Calculated properties

* the reaction Al(C2H5)3Br* → Al(C2H5)2Br* + C2H5* on Al-terminated γ-TiAl(110): r²SCAN+rVV10//rev-vdW-DF2 (remark: this method puts whole depositions too far uphill; the slab's lower magnetic state isn't used) reaction energy E_rxn, non-interacting separate adsorbates -0.56 eV
* H₂O(ads) on PhEt/Ru(0001) (PhEt coverage 1.3 nm⁻²), 1.59 nm² cell, PhEt: ethylbenzene: optB88-vdW//rev-vdW-DF2 (remark: the same calculation in rev-vdW-DF2 missed its lab check on clean surfaces; the clean surface's cell may differ in width) coverage-induced change in adsorption energy from the clean surface (positive if weaker) 0.06 eV
* SiBrCl₂ surface species on an MoSi₂(112) slab (tetragonal, Si-terminated): RPBE//rev-vdW-DF2 (remark: the same calculation in rev-vdW-DF2 missed its lab check) E_f (vs. HCl(g), SiH₄(g), HBr(g), H₂(g)) -2.61 eV
* the fcc Ag(111) / hcp Ru(0001) junction, listed from the bottom up, matched at 12:13 surface cells, strained by up to 1.6%, each crystal's close-packed rows turned from the last one's by 16°: r²SCAN + Landauer transport (remark: this method missed its lab check; an idealized interface) resistance-area product 1.92 fΩ m², mean electron reflection probability for incidence from the lower Ag 58.5 %, 1 − T̄ for electrons incident from the upper Ru (T̄ = mean transmission probability) 78.5 %, G/A (Landauer) 0.3573 ×10¹⁵ S/m²
* reaction between surface-bound AlCl and H that leaves Al and HCl adsorbed on the (110) plane of molybdenum: rev-vdW-DF2 (remark: this method missed its lab check; a lower path, on which other bonds change too, may exist; a much lower path may exist) transition-state energy relative to the separately adsorbed reactants 3.41 eV
* bare C54-TiSi2(001), reaction Hf(NMe2)4 → C8H23HfN4* + H* (by C-H scission; Hf(NMe2)4 = tetrakis(dimethylamido)hafnium) at a full inhibitor layer of butanethiol (bound by BuSH → C4H9S* + H*; 5.1 per nm²), 1.57 nm² cell, gas at 10 Pa: transition-state theory on r²SCAN+rVV10 (remark: not checked against measurements; a higher saddle may lie on the way; a product has no bond to the surface, and might desorb; an unconfirmed saddle; the slab has a lower form; with estimated vibrations) log10 of the backward rate constant (s⁻¹) at 250 °C -1.9
* pseudomorphic Al₀.₂₅Ga₀.₇₅N/GaN(0001), model's 4 N atoms bonded to three Ga and one Al in the GaN in a stack: PBEsol on HSE06 geometries (remark: atoms' shifts narrowly missed their lab check; one small model of the interface; the alloy is an ordered stand-in) average N 1s binding-energy shift in the initial-state approximation, referenced to the mean of the nitrogen atoms inside the GaN -0.25 eV, minimum initial-state ΔBE(N 1s) vs. mean line in the GaN interior -0.25 eV, top of the range of initial-state N 1s core-level shifts referenced to the average line inside the GaN -0.25 eV
* amorphous InGaZnO4 of low density (5.24 g/cm³), Ga atom (neighbours O at 1.80, 1.84, 1.86 and 1.88 Å; nearest metal Zn at 3.15 Å; 2.41 Å from the defect) at interstitial H (charge +1; as a hydroxyl; nearest metals Ga at 2.4 Å, In at 2.6 Å, Zn at 3.2 Å, Zn at 3.4 Å and Ga at 3.8 Å): LAK ΔSCF on r²SCAN geometries (remark: not checked against measurements; a learned potential made the glass; the structure isn't a minimum in HSE06; without the cell's charged background, about 0.2 eV higher per unit of positive charge) Ga 2p binding energy relative to the average for gallium in the defect-free film 0.34 eV